Computed values

| compound | symmetry | functional | result |
|---|---|---|---|
| ordered Ga₀.₇₅Al₀.₂₅P | P4̄3m | r2SCAN meta-GGA | conduction-band effective mass 0.39 m_e |
| Yb2MgRuO6 | R-3 | r2SCAN meta-GGA | magnitude of the spin contribution to the ytterbium magnetic moment in the presence of SOC 0.61 μB; magnitude of the spin contribution to the ruthenium magnetic moment in the presence of SOC 1.37 μB |
| NaLa2OsO6 | P21/c | r2SCAN meta-GGA | principal EFG component Vzz at the Na site 0.45 ×10²¹ V/m²; ηQ(Na) 0.88; absolute value of eQV_zz/h at the sodium nucleus 1.12 MHz; highest ν_NQR(Na) 0.631 MHz; principal EFG component Vzz at the La site -11.7 ×10²¹ V/m²; ηQ(La) 0.29 |
| In₂AgMg₈ | P4/mmm | r2SCAN meta-GGA | E_form -0.08 eV atom⁻¹ |